Crystal; Space group; System; Method; Theoretical E_CBM − E_VBM of the bands used (negative for an overlap) [eV]
CsSn; C2/c; temperature: 300, doping: 20; r2SCAN's bands with HSE06's correction to the gap (without spin-orbit coupling); 1.49